Q: What does optB88-vdW give for the (001) surface plane of low-temperature triclinic IrTe₂ (thickness t = 8.5 Å)?
A: The density of states within about 0.2 eV of the Fermi level is 0.730 states/eV per atom.

Q: What does PBEsol give for hexagonal indium copper gallium oxide (InCuGa₂O₄) in P6̄m2?
A: The lattice constant a is 2.986 Å, the lattice constant c is 12.25 Å, the density is 6.702 g/cm³, the mean distance to the nearest neighbour is 1.973 Å and the shortest distance between two atoms is 1.843 Å.

Q: What does WC give for the (101) surface of AuAlS2 in P42/m (4.2 Å film)?
A: The electron affinity is 3.7 eV.

Task: estimate the r2SCAN+D3(BJ)-ATM result for Ta on the Nb site in orthorhombic perovskite KNbO₃ (1/8 substitution).
Answer: substitution energy -0.7 eV

Q: What does r2SCAN give for triclinic silver gold indium antimonide (Ag₅AuIn₄Sb₄) in P1̄ (remark: doubtful: the cells may differ in a second way, such as a distortion that only some of them made, so their differences needn't come from the stated change)?
A: The density of states within about 0.4 eV of the Fermi level is 0.320 states/eV per atom.

Q: What does DD-RSH-CAM give for triclinic HgAl₂Te₂Se₂ in P1?
A: The calculated band gap is 2.1 eV.

Q: What does PBEsol give for the (10-10) surface of MnFe in P-3m1 (8.5 Å film) (remark: doubtful)?
A: The surface energy is 3.4 J/m².

Task: estimate the LDA+U result for a neutral missing In atom in monoclinic magnesium copper indium selenide (Mg₂CuInSe₄) in Cm (32 atoms per supercell) (remark: doubtful: the moment doesn't fit the electron count, so bands are partly filled on this k-mesh).
Answer: net spin moment of the cell 0.643 μB and largest spin moment on one atom 0.084 μB

Q: What does rVV10 give for monoclinic SrCa₃S₂Cl₄ in Pm?
A: The hole mass (harmonic mean over directions) is 1.017 m_e, the shear modulus (Hill average) is 14.20 GPa, the Young's modulus (Hill average) is 36.15 GPa, the highest zone-centre vibration of the computed cell is 273.3 cm⁻¹, the energy of mixing from Ca2SCl2 and Sr2SCl2 in the R-3m structure is 6.703 meV/atom and the Poisson's ratio (Hill average) is 0.273.

Q: What does GW (G₀W₀@r2SCAN) give for Ag4TaNb3O12 in Im-3m?
A: The calculated band gap is 2.6 eV.

Task: estimate the r2SCAN+SOC result for Ba on the Ca site in orthorhombic calcium titanium oxide (CaTi₂O₄) in Cmcm (1/6 substitution).
Answer: density of states within about 0.4 eV of the Fermi level 0.405 states/eV per atom

Task: estimate the r2SCAN result for hexagonal lanthanum manganese rhodium phosphide (LaMn₃Rh₃P₄) in P6̄m2.
Answer: net magnetic moment 0.6 μB per atom

Q: What does LDA give for the (100) surface plane of orthorhombic barium magnesium oxide (BaMg₂O₃) in Immm (thickness t = 5.3 Å)?
A: The electron affinity is 2.4 eV.

Q: What does HSE12s give for cubic neptunium telluride (NpTe) in Fm3̄m (remark: doubtful: the run may have ended in a false, metastable or unconverged electronic or spin state)?
A: The largest spin moment on one atom is 3.722 μB.

Task: estimate the PBEsol result for a neutral Bi-on-I antisite in tetragonal PrBi₂O₄I in P4/mmm (supercell size: 32 atoms, reference: pure elements).
Answer: formation energy 2.1 eV

Task: estimate the r2SCAN+D3(BJ) result for cubic AgAt in F4̄3m.
Answer: volume 38 Å³ per atom

Task: estimate the PBEsol result for orthorhombic MgCd₂SSe₂ in Cmc2₁.
Answer: formation energy -0.8 eV per atom

Q: What does SCAN give for Ta6PdPt in Pm-3 (remark: doubtful: the average over energy may be far from the value at the Fermi level itself, and can even change the other way)?
A: The density of states within about 0.4 eV of the Fermi level is 0.902 states/eV per atom.

Task: estimate the HSE06 result for the (010) surface plane of monoclinic hafnium manganese oxide (HfMnO₄) in P2/c (thickness t = 15.4 Å) (remark: not the ground state).
Answer: largest spin moment on one atom 2.682 μB

Q: What does HSE06 give for the (0001) surface plane of hexagonal Mg₃BN₃ in P6₃/m (thickness t = 4.5 Å)?
A: The surface energy is 0.7 J/m².

Q: What does HSE06 give for the (010) surface plane of monoclinic calcium yttrium copper telluride (CaYCuTe₃) in P2₁/m (thickness t = 8.4 Å)?
A: The ionization potential is 5.3 eV.

Task: estimate the HSE06 result for the (101̄0) surface plane of hexagonal barium palladium oxide (BaPdO₃) in P6₃mc (thickness t = 9.8 Å).
Answer: electron affinity 1.6 eV

Q: What does DD-r2SCANH+SOC give for Sc2BiSbO8 in Immm?
A: The calculated band gap is 3.1 eV.

Task: estimate the PBEsol result for HgCd3Te4 in Cm.
Answer: volume 34 Å³ per atom

Task: estimate the optB88-vdW result for monoclinic K-Na-Au-Bi compound K₃NaAu₂Bi₂ in Pm (remark: doubtful: it includes the strain energy of another functional's geometry).
Answer: formation energy -0.5 eV per atom

Q: What does PBEsol give for the (010) surface plane of monoclinic Sr-Pt-In-Sn compound Sr₂Pt₂InSn₃ in Cm (thickness t = 8.9 Å)?
A: The density of states within about 0.2 eV of the Fermi level is 0.459 states/eV per atom.

Q: What does MACE-MPA-0 (machine-learned potential) give for orthorhombic Mo-Ir-Pt compound Mo₂IrPt₅ in Amm2?
A: The bulk modulus is 285 GPa.

Task: estimate the rev-vdW-DF2 result for a sheet of monoclinic manganese aluminum telluride (MnAlTe₄) in P2/m (2-layer).
Answer: net magnetic moment 0.4 μB per atom

Task: estimate the r2SCAN result for Cl on the Se site (site 2 of 2) in rhombohedral Zn₄SSeTe₂ in R3m (1/6 substitution).
Answer: substitution energy 1.3 eV

Task: estimate the PBEsol+D3(BJ) result for cubic K₂SCl₆ in Fm3̄m.
Answer: formation energy -1.4 eV per atom

Q: What does PBEsol give for a (110) film of Zr-Fe-In compound Zr₂FeIn (slab thickness of about 9 Å, indexed in the ordered cell, In atoms nearest the surface replaced with Ga)?
A: The work function is 4.0 eV.

Task: estimate the HSEsol result for a neutral C vacancy (next to 4 Nb and 2 Ta) in TiNb2TaC4 in P4/mmm (32-atom cell).
Answer: density of states within about 0.4 eV of the Fermi level 0.260 states/eV per atom